DFT results

[DFT-r2SCAN] Bi3CmRu4O14 (R-3m): average volume of bismuth atoms by Bader partitioning = 16.6 Å3, Bader basin volume averaged over Cm sites = 16.5 Å3, average volume of ruthenium atoms by Bader partitioning = 11.1 Å3, average volume of oxygen atoms by Bader partitioning = 11.8 Å3
[DFT-r2SCAN] AuNbSe2 (P63/mmc): average volume of gold atoms by Bader partitioning = 25.9 Å3, average volume of niobium atoms by Bader partitioning = 14.4 Å3, average volume of selenium atoms by Bader partitioning = 22.7 Å3
[r2SCAN+U] Rb2AcPuO6 (Fm-3m): average volume of rubidium atoms by Bader partitioning = 24.4 Å3, average volume of actinium atoms by Bader partitioning = 21.7 Å3, average volume of plutonium atoms by Bader partitioning = 12.9 Å3, average volume of oxygen atoms by Bader partitioning = 16.0 Å3
[DFT-r2SCAN] ScTi2Sb (Cmcm): average volume of scandium atoms by Bader partitioning = 12.8 Å3, average volume of titanium atoms by Bader partitioning = 16.3 Å3, average volume of antimony atoms by Bader partitioning = 35.5 Å3
[DFT-r2SCAN] BaPdIn (Pbcm): average volume of barium atoms by Bader partitioning = 29.3 Å3, average volume of palladium atoms by Bader partitioning = 27.2 Å3, average volume of indium atoms by Bader partitioning = 27.1 Å3
[DFT-r2SCAN] Hf (P63/mmc): average volume of hafnium atoms by Bader partitioning = 22.5 Å3
[r2SCAN+U] Co2CrTi3(PO4)6 (R3): average volume of cobalt atoms by Bader partitioning = 10.8 Å3, average volume of chromium atoms by Bader partitioning = 7.6 Å3, average volume of titanium atoms by Bader partitioning = 7.2 Å3, average volume of phosphorus atoms by Bader partitioning = 2.8 Å3, average volume of oxygen atoms by Bader partitioning = 15.1 Å3
[DFT-r2SCAN] Ag2ZnSnS4 (I-42m): average volume of silver atoms by Bader partitioning = 22.2 Å3, average volume of zinc atoms by Bader partitioning = 13.5 Å3, average volume of tin atoms by Bader partitioning = 18.6 Å3, average volume of sulfur atoms by Bader partitioning = 26.7 Å3